Simulation summary

Calculations on triclinic PbCu3Mg3Cd2V6O24 (space group P1) with r2SCAN+U (remark: the magnetic order is undecided) yield a magnetic moment per atom of 0.0 μ_B/atom.
With r2SCAN+rVV10, we obtain for monoclinic Bi3InS6 (space group P2_1/m) a ΔE_f of -0.5 eV per atom.
Calculations on monoclinic BaSiP2 (space group C2/c) with r2SCAN+rVV10 yield a ΔE_f of -0.9 eV per atom.
With HSE06, on the structure from r2SCAN+rVV10, we obtain for CdGaAsS (space group R3m) a HSE06 electronic dielectric constant of 7.77.